We ran r²SCAN+rVV10 on an α-In₂Se₃-type monolayer of AlGaS₂Se with S-Al-Se-Ga-S stacking from the bottom (the polar form is the one with its fourfold metal below, uniform polarization reversal at fixed lattice, starting with the fourfold metal below and sixfold above, s is the path length over all atoms) (remark: not checked against measurements) and found that its energy relative to the starting structure at path length s = 0.33 Å is 2.5 meV per 5-atom cell, its energy relative to the starting structure at path length s = 0.72 Å is 7.9 meV per 5-atom cell, its energy relative to the starting structure at path length s = 1.06 Å is 10.4 meV per 5-atom cell, its energy relative to the starting structure at path length s = 1.46 Å is 3.6 meV per 5-atom cell, its energy relative to the starting structure at path length s = 1.72 Å is -12.4 meV per 5-atom cell and its energy relative to the starting structure at path length s = 2.07 Å is -45.2 meV per 5-atom cell.

We ran r²SCAN+rVV10 on α-In₂Se₃-type monolayer GaInSe₃ (Se-Ga-Se-In-Se, bottom to top) (the polar form is the one with its fourfold metal below, uniform polarization reversal at fixed lattice, starting with the fourfold metal below and sixfold above, s is the path length over all atoms) (remark: not checked against measurements) and found that its energy relative to the starting structure at path length s = 0.33 Å is 10.4 meV per 5-atom cell, its energy relative to the starting structure at path length s = 0.67 Å is 37.3 meV per 5-atom cell, its energy relative to the starting structure at path length s = 1 Å is 76.3 meV per 5-atom cell, its energy relative to the starting structure at path length s = 1.34 Å is 124.6 meV per 5-atom cell, its energy relative to the starting structure at path length s = 1.68 Å is 183.3 meV per 5-atom cell and its energy relative to the starting structure at path length s = 1.97 Å is 237.2 meV per 5-atom cell.